DFT results

- α-germanium nitride, sulfur replacing nitrogen (site 1 of 4), 1-in-16 replacement: PBE (remark: doubtful: it includes the strain energy of another functional's geometry) substitutional energy 2.7 eV
- ordered Ge0.75Si0.25 (P2/m), indium replacing germanium (next to 3 Ge and 1 Si), 1-in-24 replacement: LDA (remark: doubtful: it includes the strain energy of another functional's geometry) substitutional energy 0.7 eV
- potassium telluride (Fm-3m), antimony replacing tellurium, 1-in-8 replacement: PBE (remark: doubtful) substitutional energy 2.6 eV
- InGa2SbBi2 (P3m1), Pb substituting for Ga (next to 4 Bi), 1 in 8: r2SCAN substitutional energy 0.6 eV
- clausthalite (lead selenide), arsenic replacing selenium, 1-in-16 replacement: PBE substitutional energy 1.7 eV
- Bi2Se (P-3m1), tellurium replacing selenium (6-fold site), 1-in-12 replacement: PBEsol substitutional energy 0.3 eV
- ordered Sc0.25Ga0.25Al0.5N (Pm), cadmium replacing gallium, 1-in-4 replacement: r2SCAN substitutional energy 4.1 eV
- silica (R32), antimony replacing silicon, 1-in-9 replacement: SevenNet-l3i5 (machine-learned potential) substitutional energy 5.8 eV
- ordered Mg0.5Zn0.5Se (R3m), aluminum replacing zinc, 1-in-7 replacement: SevenNet-0 (machine-learned potential) substitutional energy -0.4 eV
- ordered Hf0.75Zr0.25N (Pm-3m), molybdenum replacing zirconium, 1-in-4 replacement: PET-MAD-S 1.6 (machine-learned potential) substitutional energy 3.1 eV
- ScTaGe2Te2 (P4mm), gallium replacing germanium, 1-in-8 replacement: PBEsol substitutional energy 0.1 eV
- cubic boron arsenide (F-43m), phosphorus replacing arsenic, 1-in-27 replacement: PBEsol substitutional energy -0.7 eV